We ran PBEsol on a Na interstitial defect in diamond (carbon) (defect charge of +1) (remark: from a small supercell, whose images affect the defect strongly) and found that its isotropic on-site force constant of Na is 54.1 eV/Å².